{"compound": "Ti₂NbC₂N", "space_group": "I4mm, tetragonal", "system": "at the lattice parameters of Ti₂VC₂N", "method": "WC", "density of states within about 0.2 eV of the Fermi energy [states/eV per atom]": 0.314}
{"compound": "Ag₄In", "space_group": "Ccce, orthorhombic", "method": "PBEsol", "density of states within about 0.2 eV of the Fermi energy [states/eV per atom]": 0.280}
{"compound": "RuNi₂Ga", "space_group": "Fm-3m, cubic", "method": "MS2", "density of states within about 0.2 eV of the Fermi energy [states/eV per atom]": 0.931, "average Fermi velocity [10⁵ m/s]": 2.666, "spin polarization near the Fermi level [%]": -34.11, "maximum local spin moment [μ_B]": 1.128}
{"compound": "Pd₂Ni₂GeSi₃", "space_group": "Pm, monoclinic", "system": "(001) plane strained biaxially by +1.5%", "method": "PBEsol", "density of states within about 0.2 eV of the Fermi energy [states/eV per atom]": 0.308, "E_strained − E_unstrained [meV atom⁻¹]": 4.199, "average in-plane stress (σxx + σyy)/2 (tensile > 0) [GPa]": 3.335}
{"compound": "rock-salt ZrN", "space_group": "Fm-3m", "method": "LDA", "density of states within about 0.2 eV of the Fermi energy [states/eV per atom]": 0.327, "average Fermi velocity [10⁵ m/s]": 10.34}
{"compound": "WNb", "space_group": "Cmmm, orthorhombic", "method": "PBE", "density of states within about 0.2 eV of the Fermi energy [states/eV per atom]": 0.663, "average Fermi velocity [10⁵ m/s]": 7.106, "shear modulus (VRH average) [GPa]": 79.01, "Hill-averaged Young's modulus [GPa]": 213.2, "polycrystalline Poisson's ratio ν (Hill average)": 0.349, "longitudinal wave velocity of the polycrystalline aggregate [km/s]": 5.004}
{"compound": "Ta₆GaPb", "space_group": "Pm-3, cubic", "method": "PBEsol", "density of states within about 0.2 eV of the Fermi energy [states/eV per atom]": 1.336}
{"compound": "Co₄HfZrNi₄", "space_group": "Cmmm, orthorhombic", "system": "at the lattice parameters of Co₄HfZrSi₄", "method": "PBE", "density of states within about 0.2 eV of the Fermi energy [states/eV per atom]": 1.028, "spin polarization near the Fermi level [%]": -54.21, "maximum local spin moment [μ_B]": 1.336}
{"compound": "Ti₂IrPdSi₄", "space_group": "Pm, monoclinic", "system": "under uniaxial strain of -0.75% in the [010] direction", "method": "PBE", "density of states within about 0.2 eV of the Fermi energy [states/eV per atom]": 0.564, "E_strained − E_unstrained [meV atom⁻¹]": 0.299, "uniaxial stress (tension positive) [GPa]": -0.783}
{"compound": "HfNiGeSi", "space_group": "Pmn21", "system": "-2.4% biaxial strain in the (010) plane", "method": "AM05", "density of states within about 0.2 eV of the Fermi energy [states/eV per atom]": 0.248}
{"compound": "Ta₂Co", "space_group": "I4/mcm, tetragonal", "method": "PBE", "density of states within about 0.2 eV of the Fermi energy [states/eV per atom]": 0.868}
{"compound": "NbMoCo₆", "space_group": "P-6m2, hexagonal", "method": "r²SCAN", "density of states within about 0.2 eV of the Fermi energy [states/eV per atom]": 0.944}